DFT results

With PBEsol, we obtain for a substitutional germanium impurity at the gallium site in InGa2AlAs4 [I-42m] (on 1 of 10 sublattice sites) a substitution energy of 1.22 eV.
With r²SCAN, we obtain for Au substituting for Mg in MgGeP2 [I-42d] (1 in 10) a substitution energy of 1.90 eV.
Calculations on Pb substituting for Al in AlBiS2 [C2/m] (1 in 8) with PBEsol (remark: doubtful) yield a substitution energy of 3.29 eV.
Calculations on a substitutional gallium impurity at the silicon site in CaPtSi [P2_13] (on 1 of 16 sublattice sites) with LDA (remark: doubtful: it includes the strain energy of another functional's geometry) yield a substitution energy of 0.63 eV.
With PBEsol, we obtain for a substitutional fluorine impurity at the oxygen site in Y4O [Pm-3m] (on 1 of 8 sublattice sites) a substitution energy of 0.70 eV.
Calculations on a substitutional hafnium impurity at the tantalum site (site 3 of 3) in Ta5Mo4 [P-3m1] (on 1 of 20 sublattice sites) with r²SCAN yield a substitution energy of 0.59 eV.
Calculations on a substitutional tin impurity at the selenium site in 2Ha-tantalum diselenide (on 1 of 16 sublattice sites) with BEEF-vdW yield a substitution energy of 2.16 eV.
Calculations on a substitutional zirconium impurity at the scandium site in CaScZn4 [F-43m] (on 1 of 4 sublattice sites) with PET-OMat-S (machine-learned potential) yield a substitution energy of 0.45 eV.
With HSE06, we obtain for Cs substituting for Ba in BaIrGe [P213] (1 in 8) a substitution energy of 2.25 eV.
With HSE06, we obtain for a substitutional platinum impurity at the palladium site (site 4 of 4) in Y2ZrPd9 [P4/mmm] (on 1 of 18 sublattice sites) (remark: doubtful: it includes the strain energy of another functional's geometry) a substitution energy of -0.27 eV.
With r2SCAN-L, we obtain for a substitutional silicon impurity at the phosphorus site (site 3 of 3) in In3Al2P3Sb2 [Cm] (on 1 of 9 sublattice sites) (remark: doubtful: it includes the strain energy of another functional's geometry) a substitution energy of 1.69 eV.
Calculations on Mg substituting for In in InSiTe3 [P-31m] (1 in 6) with PET-OMAD-S+D3(BJ) (machine-learned potential) yield a substitution energy of -0.87 eV.
With AM05, we obtain for a substitutional bromine impurity at the tellurium site (site 5 of 6) in Mg2Cd5STe6 [Cm] (on 1 of 12 sublattice sites) (remark: doubtful: it includes the strain energy of another functional's geometry) a substitution energy of 0.43 eV.
Calculations on N substituting for O (site 1 of 8) in HfNb2TiO8 [Pm] (1 in 16) with r²SCAN yield a substitution energy of 2.12 eV.
With r²SCAN, we obtain for Co substituting for Ga in V2GaC [P63/mmc] (1 in 8) a substitution energy of 1.17 eV.
Calculations on Ta substituting for Ni in B2 NiAl [Pm-3m] (1 in 16) with PET-OMat-S (machine-learned potential) yield a substitution energy of 2.65 eV.